Simulation summary

PET-OMAD-S (machine-learned potential) gives the hexagonal Zr2Ge (10-10) surface (P-62m) (6.4 Å thick film) a surface energy of 1.87 J/m². r2SCAN+rVV10 predicts that the orthorhombic ordered PbS0.5Se0.5 (010) surface (Fmmm) (15.0 Å thick film) (remark: doubtful: it includes the strain energy of another functional's geometry) has a surface energy of 0.38 J/m². rev-vdW-DF2 predicts that the (101) surface of Rb2PdBr4Cl2 (I4/mmm) (5.9 Å film) (remark: doubtful: it includes the strain energy of another functional's geometry) has a surface energy of 0.16 J/m². vdW-DF-cx predicts that the orthorhombic Mg5Rh6Sn (010) surface (Cmmm) (19.7 Å thick film) (remark: doubtful: it includes the strain energy of another functional's geometry) has a surface energy of 1.92 J/m². HSE06 gives the rhombohedral FeNi6 (10-11) surface (R-3) (4.1 Å thick film) (remark: doubtful: it includes the strain energy of another functional's geometry) a surface energy of 2.01 J/m². HSE03 gives the hexagonal Mg6RhBi2 (10-10) surface (P-62m) (7.0 Å thick film) (remark: doubtful: it includes the strain energy of another functional's geometry) a surface energy of 0.48 J/m². HSE06 predicts that the tetragonal GdPt2Ge2 (100) surface (P4/nmm) (4.3 Å thick film) (remark: doubtful: it includes the strain energy of another functional's geometry) has a surface energy of 1.13 J/m². r²SCAN predicts that the cubic ZrCu2Ga (110) surface (Fm-3m) (6.5 Å thick film) has a surface energy of 1.72 J/m². LDA (VWN) predicts that the hexagonal PdAg3 (10-11) surface (P63/mmc) (10.1 Å thick film) (remark: doubtful: it includes the strain energy of another functional's geometry) has a surface energy of 1.49 J/m². r2SCAN+D3(BJ) predicts that the hexagonal RhZn2Ga (0001) surface (P63/mmc) (11.9 Å thick film) has a surface energy of 1.48 J/m². HSE12 gives the (110) surface of Fe5Pt2Pd2Ni (P4mm) (7.5 Å film) (remark: doubtful: it includes the strain energy of another functional's geometry) a surface energy of 1.65 J/m². HSEsol predicts that the (100) surface of MnCo3 (I4/mmm) (3.5 Å film) (remark: doubtful: it includes the strain energy of another functional's geometry) has a surface energy of 1.66 J/m². HISS predicts that the rhombohedral La2IrAg (11-20) surface (R-3m) (6.3 Å thick film) (remark: doubtful: it includes the strain energy of another functional's geometry) has a surface energy of 0.95 J/m². PBEsol gives the tetragonal KBH4 (100) surface (9.3 Å thick film) a surface energy of 0.23 J/m². rev-vdW-DF2 predicts that the orthorhombic CoNi (100) surface (Pnma) (8.5 Å thick film) (remark: doubtful: it includes the strain energy of another functional's geometry) has a surface energy of 2.54 J/m². PBEsol predicts that the cubic Ca2HgSn (110) surface (Fm-3m) (16.0 Å thick film) has a surface energy of 0.69 J/m².